DFT results

| Crystal | Symmetry | Method | ρ [g cm⁻³] | Average nearest-neighbor distance [angstrom] | Lattice parameter a [angstrom] | Average distance from the Au site to its 6 nearest neighbors [angstrom] |
|---|---|---|---|---|---|---|
| cubic NbAu2 | Fd-3m | r²SCAN | 14.90 | 2.831 | 7.572 | 2.677 |